DFT results

[DFT (PBE)] TiSiO4 (titanium orthosilicate) (space group Cmmm, No. 65), +2.4% uniaxial strain along [100], other dimensions held: energy relative to the unstrained cell = 7.269 meV/atom, uniaxial stress, positive in tension = 10.52 GPa
[DFT-LDA] Ni8CN (space group P4/mmm, No. 123), spins ferromagnetic: net moment = 0.22 μB/atom
[optB88-vdW] CuBr-IV (space group P4/nmm): lowest optical phonon at the zone centre (negative if imaginary) = 62.23 cm⁻¹
[r2SCAN meta-GGA] Si3CSn2 (space group P3m1, No. 156), +3% biaxial strain in the (0001) plane: energy relative to the unstrained cell = 20.68 meV/atom, mean in-plane stress, positive in tension = 5.041 GPa
[DFT (PBEsol)] NaBiTiSnO6 (space group R3), -1% uniaxial strain along [11-20]: energy relative to the unstrained cell = 0.746 meV/atom, uniaxial stress, positive in tension = -1.786 GPa
[DFT (PBEsol)] GaInPAs (space group R3m, No. 160), +2.4% biaxial strain in the (0001) plane (remark: doubtful: the gap is so narrow that the bands may be crossed or inverted): calculated smallest direct gap = 0.049 eV
[DFT (PBE)] MgZnW2O8 (space group P2), -2% biaxial strain in the (001) plane: mean electron mass = 2.16 m_e
[PBE+D3(BJ)] NbWS3Se (space group P3m1, No. 156): energy of formation = -0.96 eV/atom
[DFT (PBE)] Sn4S7Se (space group R3m, No. 160), +1.5% uniaxial strain along [1-100]: volume = 25.1 Å³/atom
[DFT-LDA] SnSi5C6 (space group P3m1, No. 156), -3% uniaxial strain along [11-20]: volume = 10.8 Å³/atom
[revPBE+D3(BJ)] SnGeSi2O8 (space group Pm, No. 6) (remark: doubtful: it includes the strain energy of another functional's geometry): energy of formation = -2.02 eV/atom
[DFT (PBEsol)] delta2-molybdenum mononitride, +0.75% uniaxial strain along [1-100]: density of states within about 0.2 eV of the Fermi level = 0.466 states/eV per atom, mean Fermi velocity = 6.941 10⁵ m/s, energy relative to the unstrained cell = 0.797 meV/atom, uniaxial stress, positive in tension = 3.662 GPa